Calculated properties

| Compound | Space group | Case | Functional | Remark | Result |
|---|---|---|---|---|---|
| Nb | Im-3m | Ag on Nb's site next to a vacancy of Nb, in the lowest form on its migration path | r2SCAN | a rival form or path lies close; the same calculation in PBEsol missed its lab check | relaxation volume -8.5 Å³ |
| gas-phase reaction AlMe2Cl → AlMeCl + Me | - | - | a collision-limit estimate on PBE0-D3(BJ) | not checked against measurements | log10 of an upper bound on the high-pressure rate constant in s⁻¹ (200 °C) -18.7; log10 of an upper bound on the high-pressure rate constant in s⁻¹ (300 °C) -12.3; log10 of an upper bound on the high-pressure rate constant in s⁻¹ (400 °C) -7.8 |
| a-InGaZnO4 obtained at a quenching rate of 3 K ps⁻¹ | - | O atom (bonded to 2 In and 2 Ga; to 2 In and 1 Ga without the defect; 2.92 Å from the defect) at interstitial H (charge -1; as H on metal; nearest metals In at 1.8 Å, Ga at 2.7 Å, Zn at 2.9 Å, Ga at 2.9 Å and In at 2.9 Å) | r2SCAN | such values missed their lab check; a learned potential made the glass; usually not the lowest form at this charge; includes a lasting rearrangement of the glass | quadrupole coupling C_Q of ¹⁷O -3.71 MHz; field-gradient asymmetry η 0.54 |
| gaseous Mo(CO)6 | - | p = 10 Pa, p(N2) = 100 Pa | unimolecular rate theory on CCSD(T)//PBE0-D3(BJ) | the same calculation in ωB97M-V missed its lab check on main-group rates | log10 of an upper bound on the total one-step unimolecular decomposition rate in s⁻¹ (100 °C) -3.6; log10 of an upper bound on the total one-step unimolecular decomposition rate in s⁻¹ (200 °C) 1.2; log10 of an upper bound on the total one-step unimolecular decomposition rate in s⁻¹ (300 °C) 4.1; log10 of an upper bound on the total one-step unimolecular decomposition rate in s⁻¹ (400 °C) 5.5; temperature at which an upper bound on the total one-step unimolecular decomposition rate reaches 0.01 s⁻¹ 130 °C |
| F_O in amorphous In-Zn oxide (In:Zn = 1:5) | - | charge -1, as a fluoride ion, with two electrons trapped near it, with F bonded to Zn at 2.01 Å, Zn at 2.06 Å, Zn at 2.20 Å | r2SCAN | a learned potential made the glass; in a larger cell the conduction band may take its electrons | highest harmonic wavenumber of the defect's atoms, with the host held 346 cm-1; Bader charge of that F -0.81 e |
| bilayer of a-HfO2 on top of a-SiO2 | - | Hf atom (bonded to 6 O at 2.01 to 2.81 Å; 2.0 Å from the defect's centre; 4.8 Å into the amorphous HfO2 from the interface) at an O vacancy (charge 0; 5.5 Å into the amorphous HfO2 from the interface) in a stack | r²SCAN ΔSCF on HSE06 geometries | atoms' shifts narrowly missed their lab check; one small model of the interface; the frozen core made Hf's shifts 21% too large in test molecules | core-level Hf 4f binding-energy shift (relative to the same atom without the defect) -0.77 eV |
| rock salt-type AlN:Y (4.17% of cations) | - | zero pressure, one Al46Y2N48 SQS | r²SCAN+rVV10 | the same calculation in HSE06 missed its lab check | calculated band gap (counting any defect levels) 4.6 eV |
| antipolar orthorhombic (Pbca) ZrO2 with Y on 6.25% of the cation sites and Ta on 6.25% of the cation sites | - | clamped to the polar phase's (001) plane at +2% biaxial strain, in its own lowest orientation, one quasi-random Zr28Y2Ta2O64 cell | r2SCAN | not checked against measurements | calculated band gap (counting any defect levels) 4.0 eV |
| Mo(110), with half a layer of O in threefold hollows (2×1) | - | S atom (bonded to 2 C, and to Mo of the surface) of intact adsorbed thiophene, coverage 0.89 per nm² | r²SCAN ΔSCF on r²SCAN+rVV10 geometries | not checked against measurements | core-level S 2p3/2 binding-energy shift (relative to S bonded to 2 C in gaseous thiophene, after adding the adsorbate-free surface's work function) -0.75 eV; initial-state part of the S 2p3/2 shift (relative to S bonded to 2 C in gaseous thiophene, after adding the adsorbate-free surface's work function) 1.64 eV; final-state (screening) part of the S 2p3/2 shift (relative to S bonded to 2 C in gaseous thiophene, after adding the adsorbate-free surface's work function) -2.39 eV |
| β-Si3N4(0001) with 6.0 NH2 and 6.0 NH per nm² | - | etch step (*N)2(*NH)Si(NH2) + HF(g) → (*N)2SiF(NH2)···*NH2 (HF adding across the Si-N back bond (to *NH)), 1.50 nm² cell | rev-vdW-DF2//r²SCAN+rVV10 | r2SCAN+rVV10 missed its lab check on barriers; a higher saddle may lie on the way; the saddle covers only part of the step | activation barrier (from the adsorbed state) 1.32 eV; transition-state energy (relative to the separated reactants) 0.58 eV; reverse barrier 0.29 eV |
| the gas-phase dissociation SiCl(NCO)⁻ → Si(NCO) + Cl⁻ | - | - | ωB97M-V//ωB97X-D3(BJ) | not checked against measurements | dissociation energy at 0 K 2.05 eV |
| zinc-blende GaP | - | aluminum interstitial, at the energy minimum of the migration path | PBEsol | not checked against measurements | isotropic principal value of the elastic dipole (positive if it expands the crystal) (charge +3, Fermi level at the valence band top) 12.2 eV |
| Dy-doped wurtzite AlN with Dy on 33.3% of cation sites | - | zero pressure, one Al32Dy16N48 SQS | r²SCAN+rVV10 | not checked against measurements | lattice constant a 3.341 Å; lattice constant c 5.191 Å |
| HfC | Fm-3m | Cu_{i} diffusion | optB86b-vdW on r²SCAN geometries | not checked against measurements | migration barrier (in all three dimensions) 1.43 eV; solution energy at the highest saddle (against bulk Cu) 7.01 eV |
| gaseous BiOF | - | name: fluorooxobismuth | ωB97X-D3(BJ) | - | zero-point energy 0.102 eV |
| dissociative electron attachment to gas-phase AlBrI yielding AlBr⁻ + I | - | - | B2GP-PLYP-D3(BJ)//ωB97X-D3(BJ) | not checked against measurements | thermochemical threshold energy at 0 K 1.42 eV |
| MgZn2-type CsNa2 | - | r2SCAN-optimized geometry | r2SCAN | - | ballistic conductance per area (across the (0001) plane) 0.170 ×10¹⁵ S/m²; ballistic conductance per area (across the (10-10) plane) 0.202 ×10¹⁵ S/m²; ballistic conductance per area (across the (11-20) plane) 0.202 ×10¹⁵ S/m²; ballistic conductance per area (across the (10-11) plane) 0.216 ×10¹⁵ S/m² |
| wurtzite AlN | P63mc | Au migration by the interstitial mechanism, path: the lowest for long-range travel within one plane, charge -1 | HSE06 | a rival form or path lies close; not checked against measurements | migration volume (positive if pressure raises the barrier) 2.8 Å³; slope of the migration barrier with tensile biaxial strain in the (001) plane -39 meV/%; slope of the migration barrier with tensile strain under uniaxial stress along [100] (minimum over orientations) -34 meV/%; slope of the migration barrier with tensile strain under uniaxial stress along [100] (maximum over orientations) 21 meV/% |
| gas-phase dissociative ionization e⁻ + PdCpF → PdF + Cp⁺ + 2 e⁻ | - | - | PBE0-D3(BJ)//ωB97X-D3(BJ) | not checked against measurements; a ground state's spin is unsure | thermochemical threshold energy at 0 K 10.53 eV |
| one extra H2O molecule (intact or dissociated into two OH groups) in amorphous In-Ga-Zn-O (In:Ga:Zn = 1:3:6) | - | at a site beside a void where it rests at charge 0 as two hydroxyls, with O bonded to Ga at 1.94 Å, Zn at 1.97 Å, Zn at 2.25 Å, and O bonded to Zn at 1.95 Å, Zn at 1.97 Å | HSE06 (relaxed in HSE06) | a learned potential made the glass; not checked against measurements, and a related check on crystals missed; one site in one model | energy as two hydroxyls less that as the whole molecule 0.00 eV |
| gas-phase cleavage of CoF(NH2)⁺ into CoF and NH2 with charge retention on NH2 | - | - | ωB97M-V//ωB97X-D3(BJ) | not checked against measurements; a ground state's spin is unsure; spin-contaminated | dissociation energy at 0 K 5.28 eV |
| gaseous CHI3 | - | name: triiodomethane | binary-encounter-Bethe (BEB) theory on Hartree-Fock orbitals with an ωB97M-V threshold | not checked against measurements | total electron-impact ionization cross section at 10 eV 0.190 Å²; total electron-impact ionization cross section at 12 eV 2.00 Å²; total electron-impact ionization cross section at 15 eV 5.19 Å²; total electron-impact ionization cross section at 20 eV 9.63 Å²; total electron-impact ionization cross section at 30 eV 14.6 Å²; total electron-impact ionization cross section at 50 eV 17.4 Å² |
| monoclinic β-Ga2O3 (C2/m) with 5.56% of the O atoms replaced by Br (3.2×10²¹ cm⁻³) | - | periodic array of neutral dopants, site beside 3 Ga (1 of them tetrahedral), at the undoped r2SCAN lattice, no spin-orbit coupling | r2SCAN | the same calculation in HSE06 missed its lab check; forms that distort the whole host were lower | optical effective mass along a (undoped host with as many electrons in rigid bands) 0.625 m_e; optical effective mass along b (undoped host with as many electrons in rigid bands) 0.583 m_e; optical effective mass normal to a and b (undoped host with as many electrons in rigid bands) 0.574 m_e |
| ferroelectric LiTaO3 | R3c | interstitial C | r2SCAN | - | Bader charge of the C atom (defect charge +4) 2.34 e; Bader charge of the C atom (defect charge +2) 1.23 e; Bader charge of the C atom (defect charge 0) 0.17 e; Bader charge of the C atom (defect charge -1) -0.28 e; Bader charge of the C atom (defect charge -2) -0.56 e |
| gas-phase dissociative ionization e⁻ + Ta(NtBu)F3 → TaF3 + NtBu⁺ (rearranged) + 2 e⁻ | - | - | B2GP-PLYP-D3(BJ)//ωB97X-D3(BJ) | not checked against measurements | thermochemical threshold energy at 0 K 12.16 eV |
| the gas-phase reaction PtMe2(cod) + HF → PtMeF(cod) + CH4 | - | cod: 1,5-cyclooctadiene | ωB97M-V//PBE0-D3(BJ) | not checked against measurements | reaction enthalpy at 298 K -47.2 kJ/mol; Gibbs energy of reaction at 298 K and 1 bar -48 kJ/mol; Gibbs energy of reaction at 500 K and 1 bar -48 kJ/mol; Gibbs energy of reaction at 700 K and 1 bar -47 kJ/mol |
| hydroxylated monoclinic HfO2(001) surface bearing 7.6 bridging OH/nm², after 7.6 OH/nm² were substituted by F | - | periodic surface cell, 1.05 nm² in area | r²SCAN+rVV10 | - | shift of the vacuum level from the unmodified surface (against the potential deep in the slab) 0.87 eV |
| ZrN | Fm-3m | free-standing 1.19 nm thick (111) film, 9 atomic layers, both faces Zr-terminated | r2SCAN | magnetic here, unlike the bulk, perhaps spuriously | largest atomic magnetic moment 0.37 μB; lowest atomic magnetic moment (negative if opposed to the largest) -0.06 μB; net sum of the atomic magnetic moments (per 9-atom cell) 0.74 μB |
| strontium-doped ZrO2 in the polar Pca2_1 phase, Sr on 3.12% of cation sites with compensating V_O on 1.56% of O sites | - | Zr31SrO63 SQS (one configuration), (001) film, in-plane strain -3% biaxial, single domain, long axis labelled 1, polarization axis labelled 3 with its sense taken from the fluorite parent | r²SCAN+rVV10 | not checked against measurements | piezoelectric constant e31 -0.56 C/m²; piezoelectric constant e32 -2.35 C/m²; piezoelectric constant e15 0.00 C/m²; piezoelectric constant e24 0.79 C/m² |
| transfer of one N(CH3)2 group from adsorbed Mo(N(CH3)2)3 to the Si-terminated Mo3Si(110) surface to leave adsorbed Mo(N(CH3)2)2 | - | - | RPBE//rev-vdW-DF2 | this method puts whole depositions too far uphill | reaction energy (each species adsorbed separately) -0.39 eV |
| NH2-functionalized (101) face of α-cristobalite SiO2 (4.9 groups/nm²) | - | band of the antisymmetric N-H stretch of weakly hydrogen-bonded NH2 bonded to Si (8 modes per cell), computational cell 1.6 nm² in area | PBEsol | such values missed their lab check in r2SCAN+rVV10; one of several forms of this termination | harmonic wavenumber (intensity-weighted mean) 3503 cm-1 |
| the gas-phase dissociative electron attachment e⁻ + IrI(CO)2 → Ir(CO)2 + I⁻ | - | - | r²SCAN-D4//ωB97X-D3(BJ) | not checked against measurements | thermochemical threshold energy at 0 K 0.03 eV |